Q: What does r2SCAN+rVV10 give for triclinic TiTa2Si4Ge2 [P1, #1] (remark: doubtful: it includes the strain energy of another functional's geometry)?
A: The energy of mixing from TiTa2Ge6 and TiTa2Si6 in the C222 structure is 17.98 meV/atom.